Simulation summary

When InLiS₂ (space group R3m, #160) is calculated with GGA-PBE, the density is 3.292 g/cm³, the average nearest-neighbour interatomic distance is 2.427 Å, the lattice parameter a is 4.025 Å, the unit-cell parameter c is 20.05 Å and the mean bond length between the In site and its 4 nearest neighbours is 2.529 Å. As measured, InLiS2 (Pna21) has a density of 3.44 g/cm³ (single crystal, annealed, rose-coloured).